Simulation summary

formula; space group; method; remark; energy relative to the composition-weighted average of WAlO4 and WAlS4 in their P21/c forms [meV per atom]
Al1 O1 S3 W1; P-1; r²SCAN; doubtful: the cell and its end members may not have kept one structure; 171.3